Computed values

amorphous form of InGaZnO4, O atom (neighbours Zn at 1.99 Å (which has 4 O), In at 2.01 Å (5 O), In at 2.18 Å (6 O); 3.32 Å from the defect) at an O vacancy (charge 0; the missing O was bonded to 1 In and 3 Zn; nearest metals Zn at 1.6 Å, In at 1.7 Å, Zn at 1.8 Å, Zn at 2.8 Å and Zn at 3.3 Å) by r2SCAN (remark: not checked against measurements; a learned potential made the glass; includes a lasting rearrangement of the glass; with the core hole its sign may differ) -> initial-state O 1s core-level binding energy shift relative to the O average in the defect-free film -0.20 eV, defect-induced initial-state shift in the O 1s binding energy of the same atom -0.49 eV
a-SiO2 (4.1 OH/nm²), reaction Mo(CO)6 → Mo(CO)5* + CO at a full inhibitor layer of pivalic acid (bound by tBuCOOH + OH* → C5H9O2* + H2O; 2.8 per nm²), surface cell area 1.45 nm² by ωB97M-V//r2SCAN+rVV10 (remark: not checked against measurements; one patch of a glass that a learned potential made; the slab has a lower form) -> E_TS relative to the separated reactants 1.24 eV, ΔE‡ (from the adsorbed state) 1.84 eV, ΔE‡ shift of the TS level by the inhibitor (inhibited − uninhibited, best site on each) 1.02 eV, energy of the adsorbed products relative to the separated reactants 0.78 eV, reaction energy including product desorption, relative to the separated reactants 1.03 eV